First-principles data

Calculations on orthorhombic potassium rubidium iodide (K$_3$RbI$_4$) (space group Cmmm, no. 65) with r²SCAN yield a static relative permittivity of 5.0.
With r²SCAN, we obtain for tetragonal lithium copper chloride (Li$_3$CuCl$_4$) (space group I$\bar{4}$2m, no. 121) a static relative permittivity of 4.8.
With PBEsol, we obtain for monoclinic Au$_2$Al$_2$Se$_3$Te (space group C2, no. 5) (at 6 GPa) (remark: doubtful) a static relative permittivity of 16.5.
Calculations on YScInN3 (space group P3m1) with PBEsol yield a static relative permittivity of 45.4.
With PBEsol, we obtain for Cu2ZnSiS4 (space group Pmn21) a static relative permittivity of 9.7.
Calculations on orthorhombic LaScO3 (space group Pnma) (+1.6% biaxial strain in the (001) plane, other dimensions held) with PBEsol yield a static relative permittivity of 35.4. In experiments on unstrained LaScO3 (Pnma), the static permittivity is 30 (298 K).
With PBEsol+U, we obtain for tetragonal silver zinc phosphate (AgZnPO$_4$) (space group I$\bar{4}$, no. 82) (+1.6% biaxial strain in the (001) plane, other dimensions held) a static relative permittivity of 7.4.
Calculations on monoclinic hafnium zirconium tin oxide (HfZrSn$_2$O$_8$) (space group C2, no. 5) with r²SCAN yield a static relative permittivity of 21.3.
With PBEsol, we obtain for tetragonal HfTiGe$_2$O$_8$ (space group I$\bar{4}$, no. 82) a static relative permittivity of 25.0.
With r²SCAN, we obtain for orthorhombic dibarium silicate (Ba$_2$SiO$_4$) (space group Fddd, no. 70) a static relative permittivity of 10.3.
Calculations on triclinic HgGaAlTe$_3$Se (space group P1, no. 1) with PBEsol (remark: doubtful) yield a static relative permittivity of 13.9.
With r²SCAN, we obtain for tetragonal CsSrH$_2$F (space group P4/mmm, no. 123) (at 1.5 GPa) a static relative permittivity of 12.7.
Calculations on NaLi5TePo2 (space group Imm2) with r²SCAN yield a static relative permittivity of 9.0.
With PBEsol, we obtain for tetragonal BaCu$_2$SiS$_4$ (space group I$\bar{4}$2m, no. 121) (remark: doubtful) a static relative permittivity of 10.9.
With PBEsol, we obtain for Sr2Sb2O5 (space group C2/m) a static relative permittivity of 22.1.
With PBEsol, we obtain for beta-trisilicon tetranitride (space group P6$_3$/m, no. 176) a static relative permittivity of 8.3. In the lab, it shows a static permittivity of 7.9 (β, ceramic, 298 K).
With PBEsol, we obtain for rhombohedral AgCNS (space group R3m, no. 160) (+1.5% uniaxial strain along [1-100], other dimensions held) a static relative permittivity of 5.7.
Calculations on monoclinic LaY$_2$Tl$_3$S$_3$TeSe$_2$ (space group Cm, no. 8) with r²SCAN yield a static relative permittivity of 22.1.
Calculations on monoclinic lithium thorium tin selenide (Li$_2$ThSnSe$_4$) (space group P2/m, no. 10) with PBEsol (remark: doubtful) yield a static relative permittivity of 33.8.
Calculations on monoclinic rubidium sodium magnesium oxide (RbNaMgO$_2$) (space group C2/c, no. 15) (+3% biaxial strain in the (001) plane) with r²SCAN yield a static relative permittivity of 12.3.
Calculations on orthorhombic rubidium gold bromide (Rb$_4$AuBr$_3$) (space group Cmmm, no. 65) with PBEsol yield a static relative permittivity of 5.6.
With r²SCAN, we obtain for rhombohedral calcium yttrium tin oxide (CaY$_2$SnO$_6$) (space group R3, no. 146) a static relative permittivity of 12.6.
Calculations on monoclinic MgZn$_5$S$_2$Se$_4$ (space group Cm, no. 8) (-1.5% uniaxial strain along [001]) with r²SCAN yield a static relative permittivity of 8.6.
Calculations on monoclinic gallium orthoniobate (GaNbO$_4$) (space group C2/m, no. 12) (-1.5% biaxial strain in the (001) plane) with r²SCAN yield a static relative permittivity of 14.0.
Calculations on triclinic BaCaGe$_4$O$_{10}$ (space group P1, no. 1) with r²SCAN yield a static relative permittivity of 12.2.
Calculations on tetragonal beryllium zinc selenide (BeZn$_4$Se$_5$) (space group I$\bar{4}$, no. 82) with r²SCAN yield a static relative permittivity of 9.2.
Calculations on Ba6S5Te (space group C2/m) (+4.5% shear strain between [001] and [010]) with r²SCAN yield a static relative permittivity of 14.4.
With PBEsol, we obtain for rhombohedral zinc indium tin oxide (ZnIn$_2$SnO$_6$) (space group R3, no. 146) (remark: doubtful) a static relative permittivity of 14.4.
With PBEsol, we obtain for tetragonal sodium lithium scandium telluride (NaLiSc$_2$Te$_4$) (space group I$\bar{4}$, no. 82) a static relative permittivity of 8.4.
Calculations on trigonal rubidium magnesium indium chloride (RbMgInCl$_6$) (space group P312, no. 149) (on the lattice of RbMgBiCl6) with PBEsol yield a static relative permittivity of 6.6.
Calculations on triclinic CaZrGeO$_5$ (space group P$\bar{1}$, no. 2) with r²SCAN yield a static relative permittivity of 16.0.
Calculations on ZrTa3O6 (space group R-3) with r²SCAN yield a static relative permittivity of 13.4.